First-principles data

Q: What does DD-r2SCANH give for FrInO2 (I-42d) (+1% uniaxial strain along [100])?
A: The computed direct gap E_g,dir is 4.245 eV.

Task: estimate the HISS result for Fr3CsPt2H4 (Amm2, #38) (+3% biaxial strain in the (100) plane, other dimensions held).
Answer: computed direct gap E_g,dir 2.249 eV, energy difference ΔE with respect to the unstrained lattice 4.626 meV atom⁻¹ and average in-plane stress (tensile positive) 0.807 GPa

Q: What does TASK give for In2Al3As2Sb3 (R3m) (-4.5% biaxial strain in the (0001) plane)?
A: The computed direct gap E_g,dir is 1.141 eV.

Task: estimate the HSE06+D3(BJ) result for W3MoS3Se5 (P3m1, #156) (at 4.5 GPa).
Answer: computed direct gap E_g,dir 1.706 eV